Compound  Symmetry  System  Functional  Remark  Result
methylated amorphous SiO2 with 2.8 × 10¹⁴ Si-CH3/cm² and 1.4 × 10¹⁴ OH/cm² (SiOCH model)  -  reaction MoOF4 → MoOF3* + F* (opening one of the surface's Si-O bonds), cell footprint 1.45 nm²  rev-vdW-DF2//r2SCAN+rVV10  not checked against measurements; one patch of a glass that a learned potential made; the slab may have a lower form  reaction energy from the separated reactants to the adsorbed products 0.08 eV
amorphous InZnO_x (In/Zn = 1/3)  -  O atom (neighbours Zn at 1.92 Å (which has 4 O), Zn at 1.94 Å (4 O), In at 2.05 Å (3 O); 2.83 Å from the defect) at an O vacancy (charge +1; the missing O was bonded to 2 In and 2 Zn; nearest metals In at 1.8 Å, In at 2.3 Å, Zn at 2.5 Å, Zn at 2.9 Å and Zn at 2.9 Å)  r2SCAN meta-GGA  a learned potential made the glass; it may ionize in a larger cell; this form is never the stable one in HSE06  site-projected s spin magnetisation (PAW sphere) 0.008 electrons; np↑ − np↓ within the atomic PAW sphere 0.096 electrons
hydroxylated (111)-oriented MgO slab with 13.1 bridged OH groups per nm²  -  C atom (in C6H18HfN3; bonded to 3 H and N; one of 6 alike) of the adsorbed product of the step O-H* + Hf(NMe2)4 → O-Hf(NMe2)3* + HNMe2, surface coverage 1.09 nm⁻²  PBEsol ΔSCF on r2SCAN+rVV10 geometries  not checked against measurements; the product may have lower forms  C 1s core-level shift with respect to C bound to 3 H and N in gas-phase Hf(NMe2)4 -2.74 eV
reaction CH3C(O)OOH + [Si(OH)3(BH3)]⁻ → CH3COOH + [Si(OH)3(OBH3)]⁻ in aqueous solution  -  undissociated solutes at 1 mol L⁻¹ in pure water, no explicit solvent molecules  r2SCAN-D4/SMD//B3LYP-D4  checked against only a few measurements  ΔG_rxn at 25 °C -473.6 kJ/mol
anatase TiO2(001) with 4.7 terminal OH groups per nm², hydroxylated  -  etch step *Ti + *OH + HF(g) + H2O(g) → *Ti-F + H2O(g) + H2O(g) (HF turning OH into H2O, with H2O as the proton's relay), simulation cell with a 1.28 nm² cross-section parallel to the surface  HSE06-D3(BJ)//r2SCAN+rVV10  not checked against measurements; other bonds change too  ΔE (separated reactants → separated products) -0.38 eV; energy of the adsorbed products relative to the separated reactants, before desorption -1.27 eV; desorption energy of the two gaseous products together 0.89 eV
the reaction CH3NCH* → CH3NC* + H* on MnP-type RhSi(011)  -  -  non-spin-polarized r2SCAN+rVV10//rev-vdW-DF2  the same calculation in rev-vdW-DF2 missed its lab check; these minima needn't be the lowest  intrinsic forward barrier from the minimum immediately before the transition state 1.319 eV; reverse Ea from the product-side minimum next to the TS 0.200 eV
dissociative electron ionisation of isolated GeCl3(NH2) (products: GeCl3, NH2⁺, 2 e⁻)  -  -  PBE0-D3(BJ)//ωB97X-D3(BJ)  not checked against measurements  thermochemical reaction threshold ΔE(0 K) 14.51 eV
amorphous mixed oxide of indium, gallium and zinc in the atomic proportions 1:1:2  -  Zn atom (neighbours O at 1.98, 1.98 and 2.02 Å; H at 1.61 Å; nearest metal Zn at 2.94 Å; 1.61 Å from the defect) at an O vacancy holding one H (charge -1; as H on metal; the missing O was bonded to 1 In, 1 Ga and 2 Zn; nearest metals Zn at 2.1 Å, In at 2.3 Å, Zn at 2.3 Å, Ga at 2.5 Å and Ga at 3.4 Å)  r2SCAN ΔSCF  not checked against measurements; a learned potential made the glass; metals trap two of the electrons, and in HSE06 such forms are almost never as stable as charge +1; includes a lasting rearrangement of the glass; without the cell's charged background, about 0.2 eV higher per unit of positive charge  Zn 2p XPS binding energy shift vs. the mean over Zn atoms in the defect-free film 0.44 eV
Mo(C2H5)I3/Mo(110)  -  -  rev-vdW-DF2  some starts fell apart, so it may be short-lived  maximum Mo–I bond distance in the adsorbate 3.00 Å
bare tetragonal SrTiO3(001), SrO-ended  -  etch step *OH + *OH → *O + H2O(g) (H2O forming from OH and a neighbouring OH; once the site has reacted with 2 HF), 1.21 nm² cell  r2SCAN+rVV10  not checked against measurements; the initial surface may have a lower form  ΔE‡ 0.90 eV; barrier for the reverse step, starting from an intermediate 0.17 eV
an isolated pair of neutral Be and Kr atoms  -  lowest electronic state found, relative to the separate atoms  scalar-relativistic Hartree-Fock  not checked against measurements  interaction energy at a separation of 0.8 Å 91.52 eV; interaction energy at a separation of 0.9 Å 62.83 eV; interaction energy at a separation of 1 Å 43.19 eV; interaction energy at a separation of 1.1 Å 29.62 eV; interaction energy at a separation of 1.2 Å 20.36 eV; interaction energy at a separation of 1.3 Å 14.12 eV
4H-silicon carbide  -  complex formed by P on the Si site and N on the C site (P_Si–N_C), 4H polytype, charge 0, on the C site with 4 Si at 1.88 to 1.90 Å and the Si site with 4 C at 1.88 to 1.89 Å, atom: N with 3 Si at 1.78 Å, part of the defect  HSE06 ΔSCF on r2SCAN geometries  such values missed their lab check  N 1s core-level binding energy shift relative to substitutional N on the C site in charge state +1 -1.92 eV
Nb on Mo's site beside O on S's site in free-standing monolayer 2H-MoS2  -  -  r2SCAN+rVV10  -  preferred charge state when the Fermi level lies at the middle of the band gap -1 e
substitutional N at the O site in amorphous Ga2O3  -  3-fold O site, pre-defect bonds to Ga of 1.86/1.86/1.91 Å  HSE06 hybrid DFT  a learned potential made the glass; not checked against measurements, and a related check on crystals missed; one site in one model  incorporation energy of ½N2 into the O vacancy (initial charge 0, final charge -1, Fermi energy at the CBM, negative if exothermic) -1.12 eV; incorporation energy of ½N2 into the O vacancy (initial charge +2, final charge -1, Fermi energy at the CBM, negative if exothermic) -3.96 eV
indium antimonide (InSb)  No. 216  substitutional Sn on the Sb site at the (111) intrinsic stacking fault, q = -1  PBEsol on rescaled r2SCAN geometries (VASP)  not checked against measurements; uncertain by about 0.005 eV from the potential step across the fault  dopant segregation energy at the site closest to the fault plane, taken from the side of the polar fault with the lower dopant energy, negative values meaning segregation is favored 0.020 eV; minimum segregation energy over sites near the planar fault, for the side of the polar fault on which the defect has the lower energy, negative if bound to the fault 0.003 eV
monoclinic (P21/c) Hf0.5Zr0.5O2 with Ba on 6.25% of the cation sites and compensating vacancies on 3.12% of the O sites  -  clamped to the polar phase's (111) plane at -2% biaxial strain, in its own lowest orientation, one quasi-random Hf15Zr15Ba2O62 cell  r2SCAN+rVV10  -  effective coordination of O atoms 3.2; mean bond length around O 2.121 Å
CH2OH/MoSi2(10-11) (hexagonal phase, Si termination)  -  -  rev-vdW-DF2  the surface itself rearranges  nearest surface Si distance from adsorbate C 1.93 Å; nearest surface Mo distance from adsorbate O 2.32 Å; d(C–H) in the adsorbate 1.10 Å; d(C–O) in the adsorbate 1.45 Å; d(O–H) in the adsorbate 0.99 Å
NH2/H-terminated AlN(10-10) (one NH2 on each top-layer Al, one H on each top-layer N)  -  Hf atom (in H4HfN2; bonded to 2 N, and to 3 N of the surface) of the adsorbed product of the step N-H* + N-Hf(NH2)3* → (N)2Hf(NH2)2* + NH3 (earlier: HfCl4 binds at N-H and loses Cl as HCl, then NH3 replaces the grafted group's Cl with NH2, releasing HCl (three times)), surface coverage 1.08 nm⁻²  PBEsol ΔSCF on r2SCAN+rVV10 geometries  its lab check passed, but had no case like this; its calibration, in a metal, may not carry over; the product may have lower forms; less sure for a transition metal in a compound  Hf 4f7/2 XPS binding energy referred to the vacuum level of the surface before adsorption and calibrated to a single measured peak 19.78 eV
dissociative attachment process e + CClBr2 → Br + CClBr⁻ in the gas phase  -  -  CCSD(T)//ωB97X-D3(BJ)  not checked against measurements  thermochemical reaction threshold ΔE(0 K) 0.42 eV
fourth transition state in the aqueous cleavage of the Si-N bond of Si(NHSiH3)2F-NHSiH3 (a cluster model of silicon nitride) by acid hydrolysis with H3O⁺  -  3 further explicit waters, etchant at 1 mol/L, associative path; at this point: Si-N breaks  ωB97M-V/SMD//B3LYP-D4  -  Si(central)–N(leaving) Wiberg index 0.16; IAO atomic charge at the Si centre 1.87 e; net atomic charge of the leaving N from IAO population analysis -0.99 e
bixbyite indium oxide  -  Mo on the In site (Mo_In), In site with O coordination number 6 and average bond distance 2.19 Å, supercell moment 0 μB for charge +3, 1 μB for charge +2  HSE06 + one-dimensional multiphonon theory  from an extrapolated curve; other routes probably dominate; such values missed their lab check badly, and real capture can be far faster  direct multiphonon-emission cross section for conduction-band electron capture at 300 K, q = +3 3.4e-15 cm²; direct multiphonon-emission cross section for conduction-band electron capture at 150 K, q = +3 7.4e-15 cm²; direct multiphonon-emission cross section for conduction-band electron capture at 450 K, q = +3 2e-15 cm²; electron trapping coefficient at 300 K via direct multiphonon emission, trap charge state +3 prior to capture 8.5e-08 cm³/s; local Arrhenius activation energy of the electron-capture cross-section σn at about 300 K, trap charge +3 before capture -0.03 eV
amorphous mixed oxide of indium, gallium and zinc in the atomic proportions 5:1:6  -  O atom (bonded to 1 In and 3 Zn; 3.71 Å from the defect) at an O vacancy (charge 0; the missing O was bonded to 3 In; nearest metals In at 1.3 Å, In at 2.2 Å, In at 3.0 Å, Zn at 3.3 Å and In at 3.3 Å)  HSE06 on r2SCAN geometries  such values missed their lab check; a learned potential made the glass; includes a lasting rearrangement of the glass  electric quadrupole coupling constant C_Q of the O-17 nucleus -1.34 MHz
amorphous HfO2 with 6.7 F per nm²  -  reaction Hf* + F* + HBr(g) → HfBr* + HF(g) at a top Hf atom (originally bonded to 5 F and 1 O), 1.19 nm² cell  r2SCAN+rVV10  not checked against measurements; one patch of a glass that a learned potential made; the surface is metastable, as it has a lower form  reaction energy of ligand uptake 0.16 eV
atomic O adsorbed on W(110), with half a layer of O in threefold hollows (2×1)  -  coverage of 0.88 nm⁻²  r2SCAN+rVV10  a bond of the surface opens  minimum O-W distance between adsorbate O and surface W 2.04 Å